[Hf(C4H4O6)(H2O)6]2+ in water, square antiprismatic, singlet, ligand bound by 1 alcohol O and 1 carboxyl O, protonated at alcohol O and carboxyl O; ligand, in any protonation state: L-tartrate / B3LYP-D4/C-PCM with 12 explicit outer waters / mean bond length from Hf to the ligand's alcohol O 2.025 Å / mean coordination bond length ⟨Hf–O(carboxyl)⟩ 2.211 Å / average Hf–O distance to the coordinated water molecules 2.273 Å / number of H-bonds donated to outer-shell waters 11 / hydrogen-bond number NHB (donor: outer waters, acceptor: solute) 3